DFT results

Compound & Symmetry & Method & Result & observed \\
\hline
MgPtPuO6 & P-31c & r²SCAN & electron effective mass in the ab plane 22 m₀ & - \\
C14H14O2S & Pc & r2SCAN+rVV10 & electron effective mass along b 3.7 m₀; m$_{e}$* at 8° from c 15 m₀; electron mass in a direction 8° away from the perpendicular to the b–c plane 47 m₀ & - \\
monoclinic Cs$_{2}$Ag$_{2}$Ni(SCN)$_{6}$·2H$_{2}$O & P2$_{1}$/c & r2SCAN+rVV10 & electron effective mass at 4° from the normal to the ab plane 28 m₀ & - \\
Sr2CaO3 & Fddd & r²SCAN & electron effective mass along b 0.53 m₀; electron effective mass along a 0.54 m₀; effective mass of electrons along the crystallographic c axis 0.55 m₀ & - \\
orthorhombic Ga$_{2}$GeV$_{12}$S$_{24}$ & Imm2 & r²SCAN & electron effective mass along a 1.8 m₀; effective mass of electrons along the crystallographic c axis 3.6 m₀; electron effective mass along b 4.3 m₀ & - \\
triclinic MoSe$_{4}$Cl & P-1 & r2SCAN+rVV10 & effective mass of electrons at an angle of 8° to [1−1−1] 0.38 m₀; electron m* at 19° relative to the a axis 1.1 m₀; effective mass of electrons at an angle of 11° to [01−1] 1.4 m₀ & - \\
monoclinic CaLaB$_{5}$O$_{10}$ & P2$_{1}$/c & r²SCAN & electron effective mass along b 28 m₀ & - \\
monoclinic BaSr$_{2}$MgBr$_{8}$ & P2/m & r2SCAN+rVV10 & electron effective mass along b 0.41 m₀; electron effective mass along a 0.47 m₀; effective mass of electrons along the crystallographic c axis 0.50 m₀ & - \\
orthorhombic Ca$_{3}$PbTe$_{4}$ & Cmmm & r2SCAN+rVV10 & effective mass of electrons along the crystallographic c axis 0.32 m₀; electron effective mass along a 0.35 m₀; electron effective mass along b 0.81 m₀ & - \\
trigonal KLiSbCl$_{6}$ & P-31c & r2SCAN+rVV10 & electron effective mass in the ab plane 2.0 m₀; effective mass of electrons along the crystallographic c axis 4.2 m₀ & - \\
rhombohedral BaSrCr$_{2}$O$_{8}$ & R-3 & r²SCAN & electron effective mass in the ab plane 12 m₀; effective mass of electrons along the crystallographic c axis 9.2 m₀ & - \\
monoclinic Ge$_{3}$(BF$_{4}$)F$_{5}$ & P2$_{1}$/c & r2SCAN+rVV10 & electron effective mass along b 4.8 m₀; electron effective mass at 14° from the normal to the ab plane 5.1 m₀; electron m* at 14° relative to the a axis 8.2 m₀ & - \\
paraelectric lithium niobate & - & r²SCAN & electron effective mass in the ab plane 0.76 m₀; effective mass of electrons along the crystallographic c axis 0.51 m₀ & - \\
LiAgTeCl6 & P-31c & r2SCAN+rVV10 & electron effective mass in the ab plane 1.8 m₀; effective mass of electrons along the crystallographic c axis 0.67 m₀ & - \\
γ′-GaSe & R-3m & r2SCAN+rVV10 & electron effective mass in the ab plane 0.15 m₀; effective mass of electrons along the crystallographic c axis 0.17 m₀ & GaSe (phase not stated): electron mass 0.5 m_e (in the basal plane, indirect-gap conduction band minimum), electron mass 1.6 m_e (along c) \\
monoclinic Rb$_{3}$Pa$_{2}$UAs$_{6}$ & C2/m & r2SCAN+rVV10 & electron effective mass along a 11 m₀; electron effective mass along b 11 m₀ & - \\